## RbInTe2 (I4/mcm)
HSE06 hybrid DFT results
theoretical minimum vertical gap between the valence and conduction bands: 2.24 eV
density ρ: 5.01 g/cm^3
energy relative to competing phases: -53 meV atom⁻¹

## tetragonal CuPN2 (I-42d, tetragonal)
HSE06 hybrid DFT results
theoretical minimum vertical gap between the valence and conduction bands: 3.66 eV

## trigonal Ta2NiBa3O9 (P-3m1, trigonal)
HSE06 hybrid DFT results
theoretical minimum vertical gap between the valence and conduction bands: 5.14 eV
density ρ: 7.99 g/cm^3
energy relative to competing phases: -46 meV atom⁻¹
measured: density 8.017 g/cm³ (1:2 ordered hexagonal perovskite, theoretical density from lattice parameters)

## Sr2BeN2 (C2/m)
HSE06 hybrid DFT results
theoretical minimum vertical gap between the valence and conduction bands: 1.50 eV

## orthorhombic AsPO5 (P212121, orthorhombic)
HSE06 hybrid DFT results
theoretical minimum vertical gap between the valence and conduction bands: 4.57 eV

## orthorhombic RbAsO2 (Pbcm, orthorhombic)
HSE06 hybrid DFT results
theoretical minimum vertical gap between the valence and conduction bands: 5.14 eV

## tetragonal In2CdGeN4 (I-42m, tetragonal)
HSE06 hybrid DFT results
theoretical minimum vertical gap between the valence and conduction bands: 1.15 eV
theoretical electronic band gap Eg with SOC included: 1.16 eV

## tetragonal MnLi2SiS4 (I-4, tetragonal)
HSE06 hybrid DFT results
theoretical minimum vertical gap between the valence and conduction bands: 4.09 eV
density ρ: 2.32 g/cm^3
energy relative to competing phases: 8 meV atom⁻¹

## β-PtO2 (Pnnm, orthorhombic)
HSE06 hybrid DFT results
theoretical minimum vertical gap between the valence and conduction bands: 2.19 eV

## Cd3Se2S (Cmc21)
HSE06 hybrid DFT results
theoretical minimum vertical gap between the valence and conduction bands: 1.78 eV
theoretical electronic band gap Eg with SOC included: 1.68 eV

## hübnerite (WMnO4)
HSE06 hybrid DFT results
theoretical minimum vertical gap between the valence and conduction bands: 3.26 eV

## monoclinic SrSHI (P21/m, monoclinic)
HSE06 hybrid DFT results
theoretical minimum vertical gap between the valence and conduction bands: 4.60 eV

## HfZr2Se6 (P-3m1)
HSE06 hybrid DFT results
theoretical minimum vertical gap between the valence and conduction bands: 1.86 eV

## MgGeF6 (R-3)
HSE06 hybrid DFT results
theoretical minimum vertical gap between the valence and conduction bands: 8.85 eV
theoretical electronic band gap Eg with SOC included: 8.82 eV

## monoclinic HfEuF7 (P21/m, monoclinic)
HSE06 hybrid DFT results
theoretical minimum vertical gap between the valence and conduction bands: 5.16 eV

## monoclinic Mg2Na3SbS6 (C2/m, monoclinic)
HSE06 hybrid DFT results
theoretical minimum vertical gap between the valence and conduction bands: 2.13 eV

## orthorhombic Li2SiO3 (Cmc21, orthorhombic)
HSE06 hybrid DFT results
theoretical minimum vertical gap between the valence and conduction bands: 7.50 eV

## monoclinic YB5O9 (P21/c, monoclinic)
HSE06 hybrid DFT results
theoretical minimum vertical gap between the valence and conduction bands: 7.43 eV

## monoclinic MgAlO5P (P21/c, monoclinic)
HSE06 hybrid DFT results
theoretical minimum vertical gap between the valence and conduction bands: 7.15 eV

## tetragonal KO3 (I4/mcm, tetragonal)
HSE06 hybrid DFT results
theoretical minimum vertical gap between the valence and conduction bands: 3.38 eV

## monoclinic Mg2Si5N8 (Cc, monoclinic)
HSE06 hybrid DFT results
theoretical minimum vertical gap between the valence and conduction bands: 4.80 eV

## monoclinic Ru3Sr2O8 (C2/m, monoclinic)
PBE0 results
theoretical minimum vertical gap between the valence and conduction bands: 2.75 eV
density ρ: 5.64 g/cm^3
energy relative to competing phases: -24 meV atom⁻¹

## triclinic Cu2KAsS3 (P-1, triclinic)
HSE06 hybrid DFT results
theoretical minimum vertical gap between the valence and conduction bands: 2.40 eV
density ρ: 3.79 g/cm^3
energy relative to competing phases: -3 meV atom⁻¹

## monoclinic Y2SrTe4 (P2/m, monoclinic)
HSE06 hybrid DFT results
theoretical minimum vertical gap between the valence and conduction bands: 1.39 eV